First-principles data

| Compound | System | Method | Remark | Si–O bond length [Å] | Si–C bond length [Å] | Length of the Si-O bond to the adsorbed species [Å] |
|---|---|---|---|---|---|---|
| silylated SiO2 (α-cristobalite, (101) face) with 2.4 –OSi(CH₃)₃ and 2.4 residual OH per nm² | surface Si atom (bonded to O and 2 C, and to O of the adsorbate; 1.3 Å below the adsorbate-free surface's top heavy atom) beside reacted N2O (turned into CH3N2O (with CH3 from the slab, on Si)), coverage 0.61 per nm² | r2SCAN+rVV10 | one of several forms of this termination; other products may be lower | 1.64 | 1.85 | 1.69 |